First-principles data

compound, symmetry, system, theory, formation energy [eV]
ZrCu9Zn2, C2/m, "neutral Zn-on-Cu antisite (site 3 of 3), 36-atom cell, from the pure elements", PBEsol, -0.28
tetragonal Sr8BiSb5, I-4, "neutral Bi antisite on the Sb site (Bi_Sb) (site 1 of 2), 28-atom cell, from the pure elements", r2SCAN, 0.33